Calculated properties

Si(100)-(2×1):Cl with one Cl on each dimer atom, etch step (*Si)2SiCl2 + Cl(g) → (*Si)SiCl3 + *Si• (Cl• breaking the Si-Si back bond; once the site has reacted with 1 Cl2), 1.18 nm² slab cell by rev-vdW-DF2//r2SCAN+rVV10 (remark: not checked against measurements; includes the strain of a crowded layer; without the halogen atom's spin-orbit coupling) → E_ads before reaction (negative = bound) -0.58 eV